First-principles data

Crystal	Space group	Method	Result
LaNbRu2	P4/mmm, no. 123	r2SCAN	interband ε_2 at 3 eV 25; interband ε_2 at 5 eV 12
PtAlO2	R-3m, no. 166	r2SCAN	interband ε_2 at 3 eV 5.2; interband ε_2 at 5 eV 1.2
Sc2Ru3Si	P6_3/mmc, no. 194	r2SCAN	interband ε_2 at 3 eV 16; interband ε_2 at 5 eV 7.7
Pd3Cu2Au7	Fmmm, no. 69	r2SCAN	interband ε_2 at 3 eV 9.8; interband ε_2 at 5 eV 4.7
Sm4Pd10In21	C2/m, no. 12	r2SCAN	interband ε_2 at 3 eV 14; interband ε_2 at 5 eV 6.4
ZrPd5Ge	P4/mmm, no. 123	r2SCAN	interband ε_2 at 3 eV 15; interband ε_2 at 5 eV 9.3
Ti4RhC2Se	P-6m2	r2SCAN	interband ε_2 at 0.5 eV 70; interband ε_2 at 0.75 eV 43; interband ε_2 at 1 eV 37; interband ε_2 at 1.25 eV 34; interband ε_2 at 1.5 eV 21; interband ε_2 at 2 eV 17
Sc2Pt2In	P4/mbm, no. 127	r2SCAN	interband ε_2 at 0.5 eV 88; interband ε_2 at 0.75 eV 51; interband ε_2 at 1 eV 43; interband ε_2 at 1.25 eV 37; interband ε_2 at 1.5 eV 26; interband ε_2 at 2 eV 14
Ca2YZn4Ge4	Immm, no. 71	r2SCAN	interband ε_2 at 3 eV 20; interband ε_2 at 5 eV 8.4
Sr2FeSnO6	P4/mmm, no. 123	r²SCAN+U	interband ε_2 at 0.5 eV 0.93; interband ε_2 at 0.75 eV 1.1; interband ε_2 at 1 eV 0.90; interband ε_2 at 1.25 eV 2.1; interband ε_2 at 1.5 eV 2.1; interband ε_2 at 2 eV 2.9
Ni5Zn	P-62m, no. 189	r2SCAN	interband ε_2 at 0.5 eV 72; interband ε_2 at 0.75 eV 49; interband ε_2 at 1 eV 41; interband ε_2 at 1.25 eV 32; interband ε_2 at 1.5 eV 26; interband ε_2 at 2 eV 17
divanadium phosphide	P-62m, no. 189	r2SCAN	interband ε_2 at 0.5 eV 91; interband ε_2 at 0.75 eV 70; interband ε_2 at 1 eV 48; interband ε_2 at 1.25 eV 50; interband ε_2 at 1.5 eV 52; interband ε_2 at 2 eV 25